Simulation summary

Crystal & Space group & System & Theory & Result \\
\hline
Ga$_2$AlN$_3$ & Immm, no. 71 & -2% [100] uniaxial strain & GGA-PBEsol & E$_{strain}$ 5.183 meV atom⁻¹; applied uniaxial stress (σ > 0 for tension) -9.310 GPa \\
Ba2ZrTiO6 & Fm-3m & +1% biaxial strain in the (001) plane & PET-OMat-S (machine-learned potential) & E$_{strain}$ 2.634 meV atom⁻¹; half-trace of the in-plane stress tensor (compression negative) 2.937 GPa \\
B$_6$N$_5$P & Cm, no. 8 & biaxially strained by -1.2% in the (001) plane & MACE-MPA-0 (machine-learned potential) & E$_{strain}$ 3.442 meV atom⁻¹; half-trace of the in-plane stress tensor (compression negative) -6.673 GPa \\
spinel Si$_3$N$_4$ & - & biaxially strained by -1.5% in the (001) plane & MACE-MPA-0 (machine-learned potential) & E$_{strain}$ 7.943 meV atom⁻¹; half-trace of the in-plane stress tensor (compression negative) -10.06 GPa \\
W3MoSi8 & C2/m & +1.5% uniaxial strain along [010], other dimensions held & MACE-MPA-0 (machine-learned potential) & E$_{strain}$ 5.033 meV atom⁻¹; applied uniaxial stress (σ > 0 for tension) 7.852 GPa \\
Sn$_3$Si$_5$ & Cm, no. 8 & -2.4% [100] uniaxial strain & DFT-LDA & E$_{strain}$ 5.609 meV atom⁻¹; applied uniaxial stress (σ > 0 for tension) -3.033 GPa \\
hexagonal LaCl$_3$ & - & biaxially strained by -1.6% in the (0001) plane & CHGNet 0.3.0 (machine-learned potential) & E$_{strain}$ 1.250 meV atom⁻¹; half-trace of the in-plane stress tensor (compression negative) -0.463 GPa \\
WMoSi$_4$ & P2, no. 3 & biaxially strained by -2.4% in the (001) plane & PET-OMAD-S (machine-learned potential) & E$_{strain}$ 23.11 meV atom⁻¹; half-trace of the in-plane stress tensor (compression negative) -12.09 GPa \\